{"formula": "Ge(111) with a single hydrogen atom chemisorbed on each first-layer germanium atom", "case": "etch step (*Ge)GeH3 + H2O(g) → *GeH + GeH3(OH)(g) (H2O breaking the last Ge-Ge back bond), 1.25 nm² cell", "xc": "r²SCAN+rVV10", "length of the new Ge-H bond in the product [Å]": 1.54}